DFT results

Crystal & Space group & Method & ε$_{2}$^inter(0.5 eV) & ε$_{2}$^inter(0.75 eV) & ε$_{2}$^inter(1 eV) & ε$_{2}$^inter(1.25 eV) & ε$_{2}$^inter(1.5 eV) & ε$_{2}$^inter(2 eV) \\
\hline
RhPtZn$_{4}$Ge$_{2}$ & P-6m2 & r2SCAN meta-GGA & 31 & 22 & 17 & 21 & 18 & 21 \\